Computed values

Crystal	Space group	Theory	Remark	Result
C14H12Cl3N5Os	C2/c	r2SCAN+rVV10	-	hole effective mass along a direction 21° from [10−1] 6.0 m₀; hole effective mass along a direction 4° from [101] 11 m₀; hole effective mass along b 13 m₀
CsKLiBi	No. 160	r2SCAN+rVV10	-	closest Li–Bi contact distance 3.09 Å; closest K–Li contact distance 3.51 Å; closest Cs–Bi contact distance 3.89 Å
CaMnSnBr6	No. 163	r2SCAN+U+rVV10	-	DOS effective mass m_d* of the conduction band 1.1 m₀; effective density of states in the conduction band at room temperature 2.9e+19 cm⁻³; splitting between the lowest CB and the next like-spin CB 0.23 eV; hole mass 1.3 m₀; valence-band density-of-states effective mass 2.3 m₀; N_V (300 K) 8.7e+19 cm⁻³
Mg2Ag8In	No. 44	r2SCAN meta-GGA	-	ε_2 at 3 eV excluding the intraband (Drude) term 5.7; ε_2 at 5 eV excluding the intraband (Drude) term 3.2
Ca2Cu5Zn12	R-3m	r2SCAN meta-GGA	-	CIELAB lightness L* 88; CIELAB a* (+ red, − green) 2; b* 11; CIELAB chroma C* 11
YNi2Ge	P63/mmc	r2SCAN meta-GGA	-	V_zz(Ge) 9.37 ×10²¹ V/m²; electric field gradient asymmetry η at the germanium nucleus 0.00; magnitude of e²qQ/h at the Ge site 44.4 MHz; highest NQR transition frequency for Ge 7.40 MHz
Fe6Co	No. 148	r2SCAN meta-GGA	-	free-carrier plasma energy without interband screening 6.29 eV; lowest plasmon energy ħω_pl 7.03 eV; LSPR quality factor −ε′/ε″ (λ = 633 nm) 0.10; solar energy absorption of an opaque layer 38 %; visible light transmittance of a 10 nm film 24 %; width of the hyperbolic region 0.00 eV
RbAgNpBr6	No. 163	r2SCAN+rVV10	-	distance to the convex hull 37 meV atom⁻¹; cohesive energy 3.43 eV atom⁻¹; density ρ 4.50 g/cm^3; formation energy per atom including spin-orbit coupling -1.443 eV atom⁻¹
TaCo3Ga2	No. 164	r2SCAN meta-GGA	-	closest Co–Ga contact distance 2.53 Å; closest Ta–Co contact distance 2.53 Å
LaRhTiO6	No. 5	r2SCAN meta-GGA	-	electron effective mass along a direction 19° from [001] 4.5 m₀; effective electron mass in the b direction 14 m₀; m_n* at 19° to the bc-plane normal 15 m₀
BiAsN	No. 8	r2SCAN+rVV10	-	average net Bader charge per Bi atom 0.36 e; average net Bader charge per As atom -0.34 e; average net Bader charge per N atom -0.02 e
Ca2AgSbO6	P21/m	r2SCAN meta-GGA	-	energy spacing of the two uppermost valence bands 0.00 eV
La4PtAg2In	No. 166	r2SCAN meta-GGA	metallic, and in good metals electrons carry most of the heat	B/G ratio 4.70; longitudinal sound velocity v_L 3.13 km s⁻¹; speed of sound (transverse waves) 1.27 km s⁻¹; average elastic wave velocity v_m 1.44 km s⁻¹; T_Debye 142 K; minimum lattice thermal conductivity 0.35 W/(m K)
DyUSe4	C2/m	HSE06 hybrid DFT	4f levels left out	calculated electronic band gap 1.69 eV
Sc4AuSnN2	No. 187	r2SCAN meta-GGA	-	V/N 16.4 Å³ per atom
Sc3Ru3SiP2	No. 189	r2SCAN meta-GGA	-	elastic stiffness constant C11 334 GPa; elastic stiffness constant C12 108 GPa; elastic stiffness constant C13 114 GPa; elastic stiffness constant C33 294 GPa; elastic stiffness constant C44 106 GPa